NbRuCa$_2$O$_6$ (No. 123) by DFT-PBE -> net magnetic moment μ 0.1 μB per atom
AlCo$_2$Ti (No. 123), biaxial ε$_∥$ = +1%, (001) plane by DFT-PBE -> net magnetic moment μ 0.2 μB per atom; vs experiment: unstrained AlCo2Ti (L2_1 Heusler, Fm-3m): saturation moment per atom 0.185 μB